DFT results

- ZrBaP2 (11-20) in R-3m, film 7.8 angstroms in thickness: r2SCAN VBM depth below vacuum 3.43 eV
- PdPtBa2 (010) in P21/m, film 6.9 angstroms in thickness: LAK VBM depth below vacuum 2.72 eV
- HfIn2Cl2Br4 (001) in C2/m, film 6.0 angstroms in thickness: vdW-DF-cx VBM depth below vacuum 6.59 eV
- PtSe2 in R-3m, two-dimensional (2D) nanosheet, 2 monolayers: MS-PBEl VBM depth below vacuum 5.30 eV
- ordered In0.5Al0.5N (010) in Pna21, film 10.0 angstroms in thickness: HSE12s VBM depth below vacuum 6.26 eV
- HfBaSe3 (110) in Cmcm, film 10.0 angstroms in thickness: optB88-vdW VBM depth below vacuum 5.11 eV
- GaSBr in Pmn21, two-dimensional (2D) nanosheet, 1 monolayer: LDA VBM depth below vacuum 6.40 eV
- InGa4P4Sb in Imm2, (100) surface, 7.9 Å film: HSE06 VBM depth below vacuum 5.54 eV
- CrRaS2 (001) in P4/nmm, film 9.1 angstroms in thickness: HSE06 VBM depth below vacuum 3.48 eV
- wolframite-type NbScO4 (110) in P2/c, film 3.7 angstroms in thickness: LDA VBM depth below vacuum 7.39 eV
- SiGe2N4 in P21/m, (010) surface, 7.6 Å film: SCAN VBM depth below vacuum 6.11 eV
- WTaO4 (100) in Pmn21, film 5.5 angstroms in thickness: r2SCAN VBM depth below vacuum 4.29 eV
- SnSrS2F (100) in P4/nmm, film 7.8 angstroms in thickness: HSE06 VBM depth below vacuum 5.67 eV
- ordered W0.5Mo0.5O3 in Pm, two-dimensional (2D) nanosheet, 2 monolayers: HSEsol (remark: doubtful) VBM depth below vacuum 8.74 eV
- BaSr3S4 in P4/mmm, (110) surface, 12.2 Å film: PBEsol VBM depth below vacuum 4.33 eV
- MnScCsBr6 (11-20) in P312, film 13.6 angstroms in thickness: PBEsol VBM depth below vacuum 5.83 eV
- ordered Ga0.25Al0.75As0.5Sb0.5 (11-20) in P3m1, film 4.2 angstroms in thickness: PBEsol VBM depth below vacuum 5.46 eV
- monoclinic ScNa3F6 (001), film 4.1 angstroms in thickness: HISS VBM depth below vacuum 9.59 eV
- AlB2As3 (100) in I-4m2, film 3.5 angstroms in thickness: rSCAN VBM depth below vacuum 4.87 eV
- AuSrSbTe3 (010) in P21/m, film 4.4 angstroms in thickness: HSE12 VBM depth below vacuum 5.47 eV
- PbSO3 (010) in P21/m, film 8.0 angstroms in thickness: PBEsol VBM depth below vacuum 6.00 eV
- wolframite-type TaInO4 (001), film 5.2 angstroms in thickness: LDA VBM depth below vacuum 7.25 eV
- Sr2GeO4 (010) in Fddd, film 10.4 angstroms in thickness: r2SCAN+D3(BJ)-ATM VBM depth below vacuum 5.36 eV
- double perovskite NbLuSr2O6 (010), film 5.8 angstroms in thickness: HISS VBM depth below vacuum 6.29 eV
- Cu2SiTe3 (010) in Cc, film 18.7 angstroms in thickness: HISS VBM depth below vacuum 5.57 eV
- VCuO3 (010) in Cm, film 6.3 angstroms in thickness: vdW-DF2 VBM depth below vacuum 5.54 eV
- Cs2BaCd2O4 in C2/m, (010) surface, 7.9 Å film: r2SCAN+rVV10 VBM depth below vacuum 3.63 eV
- InTe in R-3m, two-dimensional (2D) nanosheet, 3 monolayers: LDA VBM depth below vacuum 4.88 eV
- Bi2Sb2S3Te3 in Pm, sheet, 1 layer: HSEsol+SOC VBM depth below vacuum 5.48 eV
- WP2 in Cmc21, (100) surface, 6.3 Å film: HISS VBM depth below vacuum 5.29 eV
- B8 MgTe (11-20), film 12.5 angstroms in thickness: TASK VBM depth below vacuum 6.10 eV
- double perovskite IrLa2MgO6 (010), film 11.2 angstroms in thickness: r2SCAN+D3(BJ) VBM depth below vacuum 4.50 eV